Computed values

formula	symmetry	theory	incompressibility [GPa]
ScAsS3Se	P1, no. 1	PBEsol	26